Calculated properties

We ran MS-B86bl on a (110)-cut slab of Pt-Au compound PtAu3 (parent-cubic {100} orientation, thickness of about 8 Å, with replacement of the outermost gold by silver) and found that its density of states N(E) averaged over approximately EF ± 0.2 eV is 0.416 states/eV per atom.
When a (001) film of Au2Cu3 (about 15 Å thick, with Ag for the outermost Au) is calculated with DFT (LDA), the density of states N(E) averaged over approximately EF ± 0.2 eV is 0.309 states/eV per atom.
We ran DFT-PBEsol on the (100) face of Hf-In compound Hf2In5 in P4/mbm (15.3 Å thick) and found that its density of states N(E) averaged over approximately EF ± 0.2 eV is 0.731 states/eV per atom.
When the (100) surface of Zr2Pt2Ga in C2/c (8.8 Å film) is calculated with r2SCAN+SOC, the density of states N(E) averaged over approximately EF ± 0.2 eV is 0.627 states/eV per atom.
When the (100) surface of Pd7CuAs2 in I4/mmm (5.9 Å film) is calculated with DFT-r2SCAN, the density of states N(E) averaged over approximately EF ± 0.2 eV is 0.389 states/eV per atom.
We ran DFT-PBEsol on a (100)-cut slab of Ca-Y-Zn compound CaY2Zn2 (roughly 12 angstroms thick, using the ordered phase's crystallographic axes) and found that its density of states N(E) averaged over approximately EF ± 0.2 eV is 1.112 states/eV per atom.
When the (101) surface of VIr2 in I41/amd (11.2 Å film) is calculated with DFT-r2SCAN, the density of states N(E) averaged over approximately EF ± 0.2 eV is 0.738 states/eV per atom, the spin polarization around the Fermi energy is 18.72 % and the maximum local spin moment is 1.016 μ_B.
We ran HSE12 on the (100) face of barium iron rhodium arsenide (BaFeRhAs2) in I-4m2 (4.0 Å thick) (remark: doubtful) and found that its density of states N(E) averaged over approximately EF ± 0.2 eV is 0.112 states/eV per atom and its spin polarization around the Fermi energy is 9.86 %.
We ran DFT-HSE06 on the (0001) surface of TiPt2Al4 in R-3m (13.8 Å film) and found that its density of states N(E) averaged over approximately EF ± 0.2 eV is 0.179 states/eV per atom, its spin polarization around the Fermi energy is -4.20 % and its maximum local spin moment is 0.775 μ_B.
When manganese gallium selenide (Mn2Ga2Se5) in P-3m1 is calculated with DFT-r2SCAN (remark: not the ground state), the density of states N(E) averaged over approximately EF ± 0.2 eV is 0.059 states/eV per atom and the maximum local spin moment is 4.524 μ_B.
When the (010) face of barium lanthanum oxide (Ba3LaO4) in C2/m (9.4 Å thick) is calculated with BEEF-vdW, the density of states N(E) averaged over approximately EF ± 0.2 eV is 0.375 states/eV per atom.
We ran DFT-HSE06 on the (10-10) face of Sr-Au-Cu-Ga compound SrAu4CuGa2 in R-3m (3.8 Å thick) and found that its density of states N(E) averaged over approximately EF ± 0.2 eV is 0.227 states/eV per atom.